First-principles data

compound & case & method & vacuum level on the atom's side minus Fermi level [eV] \\
\hline
single silver atom on free-standing graphene with a four-atom vacancy centred on one C with its three neighbours, its 6 edge atoms each bonded to one H & relaxed adsorbed position, 74 atoms per periodic cell of the sheet & r2SCAN+rVV10 & 3.99 \\